First-principles data

formula; system; method; remark; initial-state Si 2p binding-energy shift caused by the defect (one atom 3.4 Å from the defect's centre) [eV]; initial-state O 1s binding-energy shift caused by the defect (mean over 2 atoms 3.7 Å from the defect's centre) [eV]; initial-state Si 2p binding-energy shift caused by the defect (mean over 2 atoms 3.7 Å from the defect's centre) [eV]; initial-state Si 2p binding-energy shift caused by the defect (one atom 3.8 Å from the defect's centre) [eV]; initial-state Si 2p binding-energy shift caused by the defect (one atom 4.0 Å from the defect's centre) [eV]; initial-state O 1s binding-energy shift caused by the defect (mean over 2 atoms 4.1 Å from the defect's centre) [eV]
SiO2/Si(001) interface; "O vacancy (charge 0; 0.5 Å into the amorphous SiO2 from the interface; nearest its centre are Si at 1.3 Å, Si at 1.4 Å and O at 2.4 Å) in a stack"; PBEsol on HSE06 geometries; "atoms' shifts narrowly missed their lab check; one small model of the interface"; 0.07; 0.01; 0.01; 0.09; 0.08; -0.01